Computed values

compound, symmetry, case, theory, result
CrNb2S6, C2/m, -, r²SCAN+rVV10, mean vibrational wavenumber of the Cr sublattice 221 cm^-1; mean vibrational wavenumber of the Nb sublattice 138 cm^-1; mean vibrational wavenumber of the S sublattice 270 cm^-1
Ba2Cu2ZrS5, C2/m, n-type carriers, HSE06+SOC, thermoelectric power (TEP) at 600 K with doping of 1e+18 per cubic centimetre -577 μV K⁻¹; thermoelectric power (TEP) at 600 K with doping of 1e+19 per cubic centimetre -380 μV K⁻¹; thermoelectric power (TEP) at 600 K with doping of 1e+20 per cubic centimetre -198 μV K⁻¹; thermoelectric power (TEP) at 600 K with doping of 1e+21 per cubic centimetre -54 μV K⁻¹